## BaMn2As2 [I4/mmm]
r²SCAN+rVV10 results
net spin moment: 0.0 μ_B/atom

## In4GaTe5 [Cm]
hybrid DFT (HSE06) results
computed min. direct gap: 1.07 eV
computed E_gap with SO coupling: 0.95 eV